- hydroxylated α-cristobalite SiO2(101) (single silanols, 4.9 OH/nm²), band of the Si-O stretch of OH bonded to Si (mixed with the motion of the slab's own bonds; the higher in wavenumber of 2 such; 2 modes per cell) at the reacting site after the step O-Ru(C5H5)* + HCOOH → O-Ru(O2CH)* + CpH (earlier: RuCp2 binds at O-H and loses Cp as CpH), slab model with a cell area of 1.6 nm²: rev-vdW-DF2 (remark: the product may have lower forms) mean length of the bonds involved in the stretch 1.629 Å